Cd5Pb2S6Se (R3m)
functional: r2SCAN meta-GGA
harmonic mean of the directional hole effective masses: 1.564 m0